Simulation summary

formula	symmetry	functional	remark	result
wurtzite Ge0.5Si0.5	-	HSE06+D3	-	total (electronic + ionic) dielectric constant 11.8
orthorhombic K4SrSi3O9	#40	DFT (r2SCAN)	-	E_form -2.77 eV atom⁻¹
thortveitite-type manganese(II) pyroarsenate	-	r²SCAN+rVV10	-	E_form -1.68 eV atom⁻¹
orthorhombic Rb2Na3(CN2)2(N3)	#69	DFT (r2SCAN)	-	mean atomic volume 15.0 A^3/atom
VMoO5(OH)	P1	DFT (r2SCAN)	-	E_form -2.02 eV atom⁻¹
orthorhombic Y2NbO4N	#62	hybrid DFT (HSE06)	-	calculated minimum direct band gap 4.22 eV
orthorhombic BaAl2Si2	#63	DFT (r2SCAN)	-	crystal density 3.43 g cm⁻³; decomposition energy ΔE_d (compound minus competing phases) 65 meV per atom; energy of cohesion 4.02 eV atom⁻¹; density of states at the Fermi energy 0.15 per eV per atom
rhombohedral KSrCeSbO6	#146	r²SCAN+rVV10	-	magnetic moment per atom 0.00 μ_B/atom
orthorhombic CoNiBe2	#26	DFT (r2SCAN)	-	crystal density 6.26 g cm⁻³; decomposition energy ΔE_d (compound minus competing phases) 143 meV per atom; energy of cohesion 4.45 eV atom⁻¹; density of states at the Fermi energy 0.36 per eV per atom
hexagonal Ba2NI	#194	DD-r²SCANH with spin-orbit coupling	-	calculated band gap 2.68 eV
monoclinic HfTa15O35	#6	DFT (r2SCAN)	-	bandwidth of hyperbolic dispersion 0.07 eV; C*_ab 2; L* 47; a* 1; CIELAB yellow-blue coordinate b* -1; minimum principal-axis plasma energy ħω_p,min 0.00 eV
RbAgBi2O4	C2/m	DFT (r2SCAN)	-	crystal density 6.63 g cm⁻³
monoclinic Li2HfO3 (lithium hafnate)	#15	DFT (r2SCAN)	without LO-TO splitting	highest-frequency Γ mode without LO–TO splitting 755 cm^-1
tetragonal ordered Ga0.5Al0.5As	#115	r²SCAN+rVV10	-	mean atomic volume 22.6 A^3/atom
tetragonal TlAuCl4 (thallium tetrachloroaurate)	#124	r²SCAN+rVV10	-	min ω_opt(Γ) -11 cm^-1; highest phonon frequency at Γ with the non-analytical term correction 357 cm^-1
monoclinic Cs2NaAsO4	#11	hybrid DFT (HSE06)	-	calculated band gap 5.62 eV